Computed values

We ran DFT-r2SCAN on Ag3TlGa2Se6 [I-4] and found that its energy of formation is -0.44 eV per atom.